crystal & space group & case & functional & remark & result \\
\hline
surface reaction Si$_3$H$_8$* → SiH$_3$SiHSiH$_3$* + H* on the (110) face of CsCl-type RuSi with mixed Ru–Si termination and 6.2 preadsorbed CO per nm² & - & 0.97 nm² cell & rev-vdW-DF2 & not checked against measurements; it may split as it lands; an adsorbed state may be short-lived & reaction energy with each species adsorbed separately -0.12 eV \\
amorphous In-Ga-Zn-O (In:Ga:Zn = 2:3:1) & - & Ga atom (neighbours O at 1.85, 1.87 and 1.88 Å; H at 1.55 Å; nearest metal Ga at 2.95 Å; 1.55 Å from the defect) at an O vacancy holding two H (charge 0; as two H on metals; the missing O was bonded to 1 In, 2 Ga and 1 Zn; nearest metals Ga at 2.0 Å, Ga at 2.2 Å, In at 2.3 Å, Zn at 2.8 Å and Ga at 3.4 Å) & HSE06 ΔSCF on r²SCAN geometries & not checked against measurements; a learned potential made the glass & Ga 2p core-level binding energy shift relative to the Ga average in the defect-free film -0.32 eV \\
the aqueous cleavage of the Ga-Sb bond of GaCl2(H2O)-SbH2 (a cluster model of GaSb) by H3PO4 & - & 3 further explicit waters, etchant at 1 mol/L, a path on which the metal first binds the new group & B3LYP-D4/C-PCM & this method missed its lab check; the metal has fewer neighbors than in many solids, so may react far more easily than its film; the metal may hold too few waters; ωB97M-V's barriers on metals are below measured ones & rise in G at 25 °C evaluated between the same two points as the ωB97M-V barrier 78.9 kJ mol⁻¹ \\
α-cristobalite SiO$_2$(101) surface with a single-silanol density of 4.9 nm⁻² & - & reaction O-Cu(acac)* + H2 → O-CuH* + Hacac (co-reactant's ligand exchange; following O-H* + Cu(acac)2 → O-Cu(acac)* + Hacac; the grafted Cu is bonded to one O of the surface), 1.63 nm² cell & r²SCAN+rVV10 & not checked against measurements & ΔE$_{ads}$ before reaction (negative if bound) -0.09 eV; overall reaction energy, from separated reactants to separated products 1.58 eV; ΔE$_{rxn}$ from the separated reactants to the adsorbed products, prior to desorption 0.50 eV; ΔE$_{des}$ of the gaseous product 1.08 eV \\
a-GaZnO (Ga:Zn = 1:2) & - & O atom (bonded to 1 Ga and 2 Zn at 1.81 to 1.90 Å) (the higher in coupling of 2 such), defect-free, quenched sample 7 & LAK on r²SCAN geometries & such values missed their lab check; a learned potential made the glass & ¹⁷O quadrupolar coupling constant C_Q 4.88 MHz \\
rhombohedral BaTiO$_3$ & - & palladium interstitial (Pd$_{\mathrm{i}}$) & r²SCAN with HSE06 band edges & a lower state may be missing; a charge may not be stable & ZPL (h⁺ capture at q = +1) 3.02 eV; E$_{rel}$ (h⁺ capture at q = +1) 1.20 eV; mean phonon energy ħω for hole capture at q = +1 61 meV; S (Huang–Rhys, lower bound) for h⁺ capture at q = +1 19.5; classical activation barrier to radiationless hole capture at a centre of charge +1 0.70 eV; FWHM at 300 K of the luminescence from hole capture by a centre of charge +1 0.70 eV \\
CHF3 adsorbed on bare GaAs(110) & - & coverage 0.74 per nm², intact & rev-vdW-DF2//r²SCAN+rVV10 & the same calculation in r2SCAN+rVV10 missed its lab check & electronic adsorption energy ΔE$_{ads}$, exothermic negative -0.20 eV \\
β-Ga2O3 & C2/m & Tc incorporated on the Ga sublattice, charge +1, spin 3/2, on the Ga site with 6 O at a mean 2.00 Å, about Cs symmetry, nucleus: Ga with 4 O at 1.82 to 1.89 Å, 3.36 Å from the atom with the most spin & HSE06 & the isotropic part lacks core polarization & isotropic hyperfine parameter a(⁶⁹Ga) 12.4 MHz; Ga-69 dipolar hyperfine constant A$_{dip}$ (A∥ = A$_{iso}$ + 2A_dip) 1.06 MHz \\
dissociation of RuCl2(CO)3* into RuCl2(CO)2* and CO* on the Al-terminated RuAl(100) slab precovered by CH3CH(CH2)CH3 at 1.9 per nm² & - & periodic surface cell of 1.07 square nanometres & r²SCAN+rVV10//rev-vdW-DF2 & the same calculation in rev-vdW-DF2 missed its lab check on clean surfaces' barriers; it may split as it lands & activation energy (E$_a$) relative to the adsorbed reactant state 0.72 eV \\
Ir(111) surface, no adsorbates or surface termination groups & - & reaction RuCp2 → C10H9Ru* + H* (dissociative adsorption), 1.02 nm² cell & RPBE//r²SCAN+rVV10 & r2SCAN+rVV10 missed its lab check on barriers; a barrierless path may exist; the saddle may be that of another motion & surface reaction barrier from the adsorbed reactant, E$_{act}$ 0.07 eV; ΔE‡ measured from the infinitely separated reactants 0.51 eV; reverse barrier height E$_b$,rev 0.04 eV; overall barrier height, largest energy difference between any state and a later, higher one 0.51 eV \\
cubic Ni$_3$Al & Pm$\bar{3}$m & L12 structure, in shear on (111) along [1-10], other stresses relaxed & PBEsol & - & volumetric strain at a shear strain of 1.4% 0.0 %; volumetric strain at a shear strain of 3.5% 0.0 %; volumetric strain at a shear strain of 7% 0.1 %; volumetric strain at a shear strain of 10.5% 0.1 %; volumetric strain at a shear strain of 14% 0.2 %; volumetric strain at a shear strain of 16.2% 0.2 % \\
hexagonal TaB$_2$ & P6/mmm & beryllium-on-tantalum substitution (Be$_{\mathrm{Ta}}$) & RPBE on r²SCAN geometries & not checked against measurements & solution energy of Be relative to bulk Be and bulk Ta 1.74 eV \\
Ru diffusion along the coincidence interface of Cu(111) with Ti(0001) & - & matched at 4:3 surface cells, rotated by 30°, Ti strained by -0.6% and -0.6% & RPBE & the same calculation in r2SCAN missed its lab check; an idealized interface; metastable, as the host can rebuild around the defect; the defect probably lies lower away from the interface & segregation energy, E$_{seg}$, with respect to the most stable bulk site in Cu (negative for attraction) -1.12 eV \\
reaction Ru(acac)2(CO)2(g) + 11 CH3CH2OH(g) → Ru(s) + 11 CH3CHO(g) + 6 C2H4(g) + 6 H2O(g) & - & acac: acetylacetonate & optB88-vdW//rev-vdW-DF2 & this method missed its lab check, putting depositions too far uphill & E$_{elec}$(products) − E$_{elec}$(reactants) 9.35 eV; Gibbs free energy of reaction at 200 °C and 1 bar partial pressure of each gas -0.60 eV; Gibbs free energy of reaction at 300 °C and 1 bar partial pressure of each gas -2.37 eV; Gibbs free energy of reaction at 400 °C and 1 bar partial pressure of each gas -4.12 eV \\
alpha-Al$_2$O$_3$ & - & defect pair of a calcium-on-aluminum substitution and a copper interstitial (Ca$_{\mathrm{Al}}$–Cu$_{\mathrm{i}}$), in its lowest form at each charge & HSE06 & not checked against measurements & trace of the relaxation volume tensor for q = +1, E$_F$ at the VBM 23.5 Å³; defect relaxation volume in charge state +1 at E$_F$ = E$_{CBM}$ 31.7 Å³ \\
substrate-free HfO$_2$ film with a thickness of 8 cation layers, cut parallel to the (101) plane of the polar Pca21 crystal & - & polar axis c, with 1 × (O replaced by 2 Cl) on each face per 36 Å² cell & r²SCAN+rVV10 & not checked against measurements; it may have no barrier to the lower form; only metastable & relative change in interlayer spacing from the bulk value for cation layers 7 and 8 (layer 1 at the positive face of the polarisation) -7.3 % \\
a-InZnO (In:Zn = 2:1) & - & In atom (neighbours O at 2.11, 2.12, 2.13 and 2.25 Å; H at 1.82 Å; nearest metal Zn at 3.19 Å; 1.82 Å from the defect) at an O vacancy holding one H (charge +1; as H on metal; the missing O was bonded to 4 In; nearest metals In at 1.9 Å, In at 2.4 Å, In at 2.4 Å, In at 2.8 Å and Zn at 3.5 Å) & HSE06 ΔSCF on r²SCAN geometries & not checked against measurements; a learned potential made the glass; without the cell's charged background, about 0.2 eV higher per unit of positive charge & In 3d core-level binding energy shift relative to the In average in the defect-free film -0.06 eV \\
CdF$_2$ (bulk) & Fm-3m & etch reaction CdF2(s) + CH3OH(g) → CdF(OCH3)(g) + HF(g) & ωB97M-V//r²SCAN+rVV10 & only r2SCAN+rVV10 has a lab check's verdict & overall reaction energy, normalized per atom removed 3.64 eV \\
amorphous In-Ga-Zn-O (In:Ga:Zn = 2:1:3) & - & O atom (neighbours Ga at 1.84 Å (which has 5 O), Zn at 1.88 Å (4 O), Zn at 1.94 Å (4 O); 2.76 Å from the defect) at an O vacancy holding one H (charge +1; as H on metal; the missing O was bonded to 1 In, 1 Ga and 1 Zn; nearest metals Zn at 1.9 Å, In at 2.2 Å, In at 3.0 Å, Zn at 3.1 Å and Zn at 3.1 Å) & r2SCAN & such values missed their lab check; a learned potential made the glass; includes a lasting rearrangement of the glass & ¹⁷O quadrupolar coupling constant C_Q 2.43 MHz; EFG tensor asymmetry 0.28 \\
P substituting for Si at the coincidence interface of tetragonal MoSi$_2$(110) with bilayer graphene & - & one solute atom per 0.71 nm², matched at 4:13 surface cells, rotated by 13.9°, graphene strained by 2.1% and 1.8% & r²SCAN+rVV10 & the same calculation in r2SCAN missed its lab check; an idealized interface, with no sites tried inside the graphene & effect of solute on work of separation, per solute atom, Rice-Wang (positive = cohesion-enhancing, negative = embrittling), MoSi$_2$-side fracture surface carrying the solute 0.00 eV; areal change in work of separation caused by the solute (negative if embrittling), solute on the MoSi$_2$ fracture surface 0.00 J m⁻² \\
alpha-quartz GeO$_2$ & P3$_1$21 & defect pair of an aluminum-on-germanium substitution and an yttrium-on-germanium substitution (Al$_{\mathrm{Ge}}$–Y$_{\mathrm{Ge}}$), charge 0, atom: O with 1 O at 1.50 Å, 1 Al at 1.87 Å and 1 Y at 2.26 Å, bonded to the defect's own O & r²SCAN ΔSCF & such values missed their lab check & ΔE$_B$(O 1s) relative to the perfect crystal 1.15 eV; initial-state component of the oxygen 1s XPS chemical shift, referenced to the defect-free host 1.15 eV; screening contribution to the O 1s binding-energy shift with respect to the pristine crystal 0.00 eV \\
ligand redistribution GeH(CH$_2$CH$_3$)$_3$(g) + Zn(C$_2$H$_5$)$_2$(g) → Ge(CH$_2$CH$_3$)$_4$(g) + ZnH(C$_2$H$_5$)(g) & - & - & ωB97X-D3(BJ) & - & first reactant's reacting Ge–H bond length 1.55 Å; first-reactant Mayer bond order for the Ge–H bond that undergoes reaction 0.95; Hirshfeld atomic charge on germanium in reactant 1 0.34 e; R_Zn–C (reacting bond in reactant 2) 1.96 Å; second-reactant Mayer bond order for the Zn–C bond that undergoes reaction 0.97; Hirshfeld charge on Zn in the second reactant 0.48 e \\
the reaction SiH2I2* → SiHI2* + H* on Si-terminated MnP-type RhSi(011) (axes b < a < c) precovered with 4.4 PF3 per nm² & - & 1.58 nm² cell & r²SCAN+rVV10//rev-vdW-DF2 & not checked against measurements & reaction energy with each species adsorbed separately -0.43 eV \\
TiC & Fm-3m & N migration by the interstitial mechanism, at rest N takes a site of C and pushes that atom out, under 1 bar each of NH3 and H2, as if the solution stayed dilute and no compound formed & PBEsol + harmonic transition-state theory on rescaled r²SCAN geometries and vibrations & not checked against measurements; the lowest interstitial has a host atom off its site, which may take a high barrier to reach; in the undisturbed crystal it would dissolve less, bind to vacancies much more strongly and perhaps move faster & base-10 logarithm of the permeability in atoms per meter per second at 100 °C -39.0; base-10 logarithm of the permeability in atoms per meter per second at 400 °C -11.1; base-10 logarithm of the permeability in atoms per meter per second at 800 °C 2.1 \\